Computed values

compound  space group  case  functional  remark  result
Sc₃AlO  #221  +3% biaxial strain in (111), no Poisson relaxation  r2SCAN-L  -  density of states within about 0.2 eV of the Fermi level 0.768 states/eV per atom; energy relative to the unstrained cell 21.19 meV/atom; mean in-plane stress, positive in tension 6.905 GPa
cubic CaRuO3  Pm-3m  -  HSE06  -  density of states within about 0.2 eV of the Fermi level 0.153 states/eV per atom; spin polarisation near the Fermi level -99.88 %; largest spin moment on one atom 1.247 μB
AgRuNi2C  P4/mmm  on the lattice of MgRuNi2C  PBEsol  -  density of states within about 0.2 eV of the Fermi level 1.063 states/eV per atom; shear modulus (Hill average) 97.83 GPa; Young's modulus (Hill average) 259.9 GPa; elastic constant C11 398.7 GPa; elastic constant C12 195.8 GPa; elastic constant C13 139.3 GPa
FeNiAl2  P4/mmm  -  GAM  -  density of states within about 0.2 eV of the Fermi level 0.591 states/eV per atom; mean Fermi velocity 2.890 10⁵ m/s
Zr3VMoC5  Cm  -  PBEsol  -  density of states within about 0.2 eV of the Fermi level 0.345 states/eV per atom
IrCu₈  #139  -  LDA  -  density of states within about 0.2 eV of the Fermi level 0.467 states/eV per atom
Hf₂SnO  #43  under 4 GPa pressure  HSE06  -  density of states within about 0.2 eV of the Fermi level 0.175 states/eV per atom
UAu₂Ge₂  #139  -  PBEsol  not the ground state  density of states within about 0.2 eV of the Fermi level 1.666 states/eV per atom; spin polarisation near the Fermi level 80.61 %; largest spin moment on one atom 2.374 μB
RuNiPt6  I4/mmm  -  LDA  -  density of states within about 0.2 eV of the Fermi level 1.561 states/eV per atom
cubic Laves phase NbCr₂  -  -  LDA  -  density of states within about 0.2 eV of the Fermi level 1.229 states/eV per atom
BaZrPd₂Sb₂  #164  biaxial ε_∥ = +3%, (0001) plane  PBEsol  -  density of states within about 0.2 eV of the Fermi level 0.631 states/eV per atom; energy relative to the unstrained cell 22.44 meV/atom; mean in-plane stress, positive in tension 4.524 GPa
VRuGa  #194  fixed VNiGa cell  r2SCAN  -  density of states within about 0.2 eV of the Fermi level 0.569 states/eV per atom; shear modulus (Hill average) 73.90 GPa; Young's modulus (Hill average) 205.3 GPa; elastic constant C11 534.8 GPa; elastic constant C12 332.0 GPa; elastic constant C13 151.2 GPa
CrFeIr₂  #47  +3% biaxial strain in (001), no Poisson relaxation  r2SCAN  -  density of states within about 0.2 eV of the Fermi level 0.853 states/eV per atom; mean Fermi velocity 3.612 10⁵ m/s; spin polarisation near the Fermi level 1.31 %; largest spin moment on one atom 3.336 μB
Cs₂NbBr₄I₂  #139  -  r2SCAN  doubtful: a missing or small moment may come from starting with too little spin, or none  density of states within about 0.2 eV of the Fermi level 1.169 states/eV per atom
PdPt₂AgO₆  #65  -  SOGGA  -  density of states within about 0.2 eV of the Fermi level 0.365 states/eV per atom
Fe4Pt4Ni  I4/mmm  at 16 GPa  LDA  -  density of states within about 0.2 eV of the Fermi level 1.296 states/eV per atom; spin polarisation near the Fermi level -1.53 %; largest spin moment on one atom 2.433 μB